First-principles data

| Formula | Symmetry | Case | Theory | Remark | Result |
|---|---|---|---|---|---|
| CaLaY$_{2}$Se$_{4}$ | P2/m | - | r²SCAN+rVV10 | - | volume 25 Å³/atom |
| AgIrS2 | P21/m | - | r2SCAN | - | bulk over shear modulus 3.73; longitudinal sound speed 4.37 km/s; transverse sound speed 1.94 km/s; mean sound speed 2.19 km/s; Debye temperature 242 K; minimum lattice thermal conductivity 0.63 W/(m K) |
| VFe$_{6}$Co | P4/mmm | - | r2SCAN | - | colour CIELAB (L*) 81; colour CIELAB (a*) 1; colour CIELAB (b*) 0.00; colour CIELAB (C*) 1 |
| Mn$_{3}$NiP$_{4}$ | Pm | - | r2SCAN | - | bulk modulus 112 GPa |
| Pd3PtZn4 | Pmmm | - | r2SCAN | - | plasma frequency 6.82 eV; rms Fermi velocity 9.50 ×10⁵ m/s; resistivity times mean free path 10.6 ×10⁻¹⁶ Ω m²; lowest plasma frequency 5.98 eV; highest plasma frequency 7.36 eV; resistivity times mean free path along best axis 8.73 ×10⁻¹⁶ Ω m² |
| sillenite Bi$_{12}$TiO$_{20}$ | - | - | r2SCAN | - | gap slope with pressure -35.8 meV/GPa; theoretical gap slope with log volume 2.22 eV; hydrostatic bulk modulus 61.9 GPa |
| Rb$_{3}$TiSe$_{3}$ | C2/m | - | r²SCAN+rVV10 | - | mean Bader basin volume (Rb) 30.1 Å³; mean Bader basin volume (Ti) 12.4 Å³; mean Bader basin volume (Se) 45.2 Å³ |
| SrPdCuSb$_{2}$ | P4/nmm | - | r2SCAN | - | resistivity times mean free path along worst axis 24.9 ×10⁻¹⁶ Ω m² |
| Pd$_{2}$Ag$_{4}$Au$_{3}$ | C2/m | - | r2SCAN | - | nearest neighbours (Pd–Au) 2.81 Å; nearest neighbours (Pd–Ag) 2.83 Å; nearest neighbours (Ag–Au) 2.85 Å |
| SrHfTaIr$_{2}$ | I-4m2 | - | r2SCAN | - | resistivity times mean free path along worst axis 22.5 ×10⁻¹⁶ Ω m² |
| CoCu | R-3m | - | r2SCAN | - | colour CIELAB (L*) 85; colour CIELAB (a*) -1; colour CIELAB (b*) 5; colour CIELAB (C*) 5 |
| Eu$_{3}$In$_{2}$P$_{4}$ | Pnnm | 151Eu Mössbauer spectroscopy | r²SCAN+rVV10 | - | mean isomer shift against EuF3 -9.6 mm/s |
| K$_{2}$UO$_{2}$I$_{4}$ | C2/m | - | r²SCAN+rVV10 | - | electron density of states mass 28 m_e; effective density of conduction states at 300 K 3.7e+21 per cm³; distance to the next conduction band 0.00 eV; hole mass 1.4 m_e; hole density of states mass 2.9 m_e; effective density of valence states at 300 K 1.2e+20 per cm³ |
| Sr$_{2}$AlGe$_{2}$ | C2/m | - | r2SCAN | - | electrons per atom (filled shells, Al 3p) 2.5; band centre from the Fermi level (filled shells, Al 3p) -2.83 eV; electrons per atom (filled shells, Ge 4s) 1.5; band centre from the Fermi level (filled shells, Ge 4s) -8.56 eV; electrons per atom (filled shells, Ge 4p) 3.5; band centre from the Fermi level (filled shells, Ge 4p) -2.42 eV |
| SrIn$_{2}$ | Imma | - | r2SCAN | - | plasma frequency 2.95 eV; rms Fermi velocity 6.00 ×10⁵ m/s; resistivity times mean free path 36.4 ×10⁻¹⁶ Ω m²; lowest plasma frequency 2.34 eV; highest plasma frequency 3.53 eV; resistivity times mean free path along best axis 27.2 ×10⁻¹⁶ Ω m² |
| Rh$_{6}$Zn$_{5}$Si | Immm | - | r2SCAN | metallic, and in good metals electrons carry most of the heat | bulk over shear modulus 2.28; longitudinal sound speed 5.63 km/s; transverse sound speed 2.97 km/s; mean sound speed 3.32 km/s; Debye temperature 419 K; minimum lattice thermal conductivity 1.2 W/(m K) |
| C16H10Br12 | P-1 | - | r²SCAN+rVV10 | - | hole mass (at 14° from the normal to the ac plane) 2.1 m_e; hole mass (at 21° from [101]) 7.2 m_e; hole mass (at 14° from [10−1]) 14 m_e |
| Hf$_{2}$Pd | I4/mmm | - | r2SCAN | - | unscreened plasma energy of free electrons 4.75 eV; least unscreened plasma energy over polarisations 4.59 eV; lowest plasmon 13.34 eV; plasmonic quality −ε1/ε2 at 633 nm 0.13; sunlight absorbed by an opaque piece 42 %; daylight through a 10 nm film 20 % |
| C$_{16}$H$_{15}$Cl$_{2}$NO$_{2}$S | P-1 | - | HSE06 | - | theoretical band gap 4.7 eV |
| Lu$_{3}$Y$_{13}$O$_{24}$ | C2 | - | r2SCAN | - | distance to the next valence band 0.00 eV |
| CaYNi$_{4}$Sn$_{2}$ | P-6m2 | - | r2SCAN | - | plasma frequency 5.11 eV; rms Fermi velocity 5.45 ×10⁵ m/s; resistivity times mean free path 10.8 ×10⁻¹⁶ Ω m²; lowest plasma frequency 3.89 eV; highest plasma frequency 5.62 eV; resistivity times mean free path along best axis 9.24 ×10⁻¹⁶ Ω m² |
| YScO$_{3}$ (yttrium scandate) | R-3 | - | r2SCAN | - | hole mass (in the ab plane) 2.8 m_e; hole mass (along c) 5.0 m_e |
| NaMnBr$_{3}$ | Ama2 | - | r²SCAN+U+rVV10 | - | electron mass (along a) 0.52 m_e; electron mass (along c) 0.67 m_e; electron mass (along b) 0.75 m_e |
| NaTl$_{2}$NpBr$_{6}$ | P2$_{1}$/c | - | r²SCAN+U | - | site moments (Np) 3.77 μB |